Calculated properties

## monoclinic HfO2 (P21/c), Fe on Hf's site, charge -2, 4 unpaired electrons
r2SCAN results
distance from Fe to O (the 4th nearest O): 2.21 Å
stretching force constant between Fe and O (the 4th nearest O): 0.5 eV/Å²
distance from Fe to O (the 5th nearest O): 2.30 Å
stretching force constant between Fe and O (the 5th nearest O): -0.4 eV/Å²
distance from Fe to O (the 6th nearest O): 2.30 Å
stretching force constant between Fe and O (the 6th nearest O): -0.3 eV/Å²